First-principles data

crystal & symmetry & case & functional & remark & result \\
\hline
rhenium (Re) & P63/mmc & free-standing (10-11) slab, 2.95 nm thick,, slab of 28 atomic layers cleaved to leave Re 0.35 Å above the underlying plane on each face & PBEsol on rescaled r2SCAN geometries & not checked against measurements & excess energy over the bulk crystal (0 K) 0.229 eV/atom; excess energy per nominal surface area (0 K) 3.70 J/m² \\
Ni2Al3 & P-3m1 & freestanding nanowire (growth direction [2-1-10], diameter 1.08 nm), 27 atoms/cell, cell formula Al16Ni11 & r2SCAN & not checked against measurements & excess energy over the bulk crystal (0 K, surplus atoms referred to Ni metal) 0.671 eV/atom; excess energy per nominal surface area (0 K, surplus atoms referred to Ni metal) 2.14 J/m² \\
dimolybdenum nitride (Mo2N) & I41/amd & freestanding nanowire (growth direction [100], diameter 0.93 nm), 24 atoms/cell, cell formula Mo16N8 & PBEsol on rescaled r2SCAN geometries & not checked against measurements & excess energy over the bulk crystal (0 K) 0.808 eV/atom; excess energy per nominal surface area (0 K) 2.54 J/m² \\
palladium silicide (Pd2Si) & P-62m & freestanding nanowire (growth direction [2-1-10], diameter 0.87 nm), 27 atoms/cell, cell formula Pd18Si9 & PBEsol on rescaled r2SCAN geometries & not checked against measurements; partly reconstructed from the ideal cut & excess energy over the bulk crystal (0 K) 0.757 eV/atom; excess energy per nominal surface area (0 K) 1.88 J/m² \\
zirconium trialuminide (Al3Zr) & I4/mmm & free-standing (001) slab, 3.66 nm thick,, D0_23, 25 layers, both faces aluminum-terminated, cutting plane 2.14 Å above the next aluminum/zirconium layer & r2SCAN & not checked against measurements & excess energy over the bulk crystal (0 K, surplus atoms referred to Al metal) 0.083 eV/atom; excess energy per nominal surface area (0 K, surplus atoms referred to Al metal) 1.42 J/m² \\
Al3Hf & I4/mmm & free-standing 0.77 nm diameter [001] nanowire, D022 structure, 24 atoms per repeat, as Al18Hf6 & PBEsol on rescaled r2SCAN geometries & not checked against measurements; partly reconstructed from the ideal cut & excess energy over the bulk crystal (0 K) 1.113 eV/atom; excess energy per nominal surface area (0 K) 2.01 J/m² \\
ditantalum nitride (Ta2N) & P-3m1 & free-standing (10-10) slab, 0.71 nm thick,, 8 atomic layers, symmetric Ta termination, as-cut d12 = 0.89 Å to the subsurface Ta layer & r2SCAN & not checked against measurements; magnetic here, unlike the bulk, perhaps spuriously & excess energy over the bulk crystal (0 K, surplus atoms referred to Ta metal) 0.645 eV/atom; excess energy per nominal surface area (0 K, surplus atoms referred to Ta metal) 2.74 J/m² \\
tantalum phosphide (TaP) & I41md & freestanding nanowire (growth direction [100], diameter 1.7 nm), 48 atoms/cell, cell formula Ta24P24 & PBEsol on rescaled r2SCAN geometries & not checked against measurements & excess energy over the bulk crystal (0 K) 0.603 eV/atom; excess energy per nominal surface area (0 K) 2.64 J/m² \\
diplatinum silicide (Pt2Si) & I4/mmm & free-standing (001) slab, 1.89 nm thick,, 13-layer slab, Si-terminated on both sides & r2SCAN & not checked against measurements & excess energy over the bulk crystal (0 K, surplus atoms referred to diamond Si) 0.113 eV/atom; excess energy per nominal surface area (0 K, surplus atoms referred to diamond Si) 1.10 J/m² \\
Cu2Al3 & P-3m1 & free-standing (11-20) slab, 1.23 nm thick,, thickness of 6 atomic planes & PBEsol on rescaled r2SCAN geometries & not checked against measurements & excess energy over the bulk crystal (0 K) 0.162 eV/atom; excess energy per nominal surface area (0 K) 1.10 J/m² \\
Al3Ir & P63/mmc & free-standing 0.79 nm diameter [10-10] nanowire, 24 atoms per repeat, as Al18Ir6 & PBEsol on rescaled r2SCAN geometries & not checked against measurements & excess energy over the bulk crystal (0 K) 0.888 eV/atom; excess energy per nominal surface area (0 K) 1.85 J/m² \\
palladium monosilicide (PdSi) & Pnma & free-standing (010) slab, 1.38 nm thick,, thickness of 8 atomic planes & RPBE on rescaled r2SCAN geometries & not checked against measurements & excess energy over the bulk crystal (0 K) 0.154 eV/atom; excess energy per nominal surface area (0 K) 1.13 J/m² \\
ZrSi2 & Cmcm & free-standing 0.84 nm thick (110) film, 14 atomic layers, both faces Si-terminated and cut 0.37 Å above the next Si layer & r2SCAN & not checked against measurements & excess energy over the bulk crystal (0 K, surplus atoms referred to diamond Si) 0.437 eV/atom; excess energy per nominal surface area (0 K, surplus atoms referred to diamond Si) 1.75 J/m² \\
TaN & Fm-3m & free-standing 0.78 nm thick (110) film, 5 atomic layers & r2SCAN & not checked against measurements; magnetic here, unlike the bulk, perhaps spuriously & excess energy over the bulk crystal (0 K) 0.326 eV/atom; excess energy per nominal surface area (0 K) 1.91 J/m² \\
Mo3Si & Pm-3n & free-standing 0.64 nm diameter [110] nanowire, 15 atoms per repeat, as Mo11Si4 & RPBE on rescaled r2SCAN geometries & not checked against measurements & excess energy over the bulk crystal (0 K, surplus atoms referred to diamond Si) 1.501 eV/atom; excess energy per nominal surface area (0 K, surplus atoms referred to diamond Si) 2.58 J/m² \\
ditantalum silicide (Ta2Si) & I4/mcm & free-standing (101) slab, 1.17 nm thick,, 18 atomic planes, both surfaces ending in Ta 0.34 Å above the adjacent Si plane as cut & PBEsol on rescaled r2SCAN geometries & not checked against measurements & excess energy over the bulk crystal (0 K) 0.483 eV/atom; excess energy per nominal surface area (0 K) 2.85 J/m² \\
tungsten disilicide (WSi2) & I4/mmm & freestanding nanowire (growth direction [110], diameter 2 nm), 106 atoms/cell, cell formula W36Si70 & RPBE on rescaled r2SCAN geometries & not checked against measurements & excess energy over the bulk crystal (0 K, surplus atoms referred to W metal) 0.393 eV/atom; excess energy per nominal surface area (0 K, surplus atoms referred to W metal) 2.29 J/m² \\
Os2Al3 & I4/mmm & freestanding nanowire (growth direction [100], diameter 1.06 nm), 20 atoms/cell, cell formula Al12Os8 & r2SCAN & not checked against measurements; magnetic here, unlike the bulk, perhaps spuriously & excess energy over the bulk crystal (0 K) 0.861 eV/atom; excess energy per nominal surface area (0 K) 2.67 J/m² \\
iridium monosilicide (IrSi) & Pnma & free-standing (101) slab, 0.83 nm thick,, 12 atomic planes, both surfaces ending in Ir 0.21 Å above the adjacent Si plane as cut & PBEsol on rescaled r2SCAN geometries & not checked against measurements & excess energy over the bulk crystal (0 K) 0.536 eV/atom; excess energy per nominal surface area (0 K) 2.54 J/m² \\
TiAl & P4/mmm & free-standing 2.31 nm thick (111) film, indices of the four-atom cell, 10 atomic layers & RPBE on rescaled r2SCAN geometries & not checked against measurements & excess energy over the bulk crystal (0 K) 0.137 eV/atom; excess energy per nominal surface area (0 K) 1.54 J/m² \\
platinum dialuminide (PtAl2) & Fm-3m & free-standing (110) slab, 1.25 nm thick,, thickness of 6 atomic planes & r2SCAN & not checked against measurements & excess energy over the bulk crystal (0 K) 0.255 eV/atom; excess energy per nominal surface area (0 K) 1.50 J/m² \\